Calculated properties

With r²SCAN (VASP), we obtain for Y substituting for In at the (111) coherent twin boundary in InP (indium(III) phosphide) (space group No. 216) (rotational twin, charge state 0) (remark: not checked against measurements) a ΔE_seg (site adjacent to the fault plane, nearest position, negative = segregation favored) of -0.045 eV, a segregation energy at the lowest-energy site near the fault (negative = bound) of -0.052 eV and a change in the fault energy per 1% of sites (of the In sites, estimated for a dilute random solution) of -1.0 mJ/m².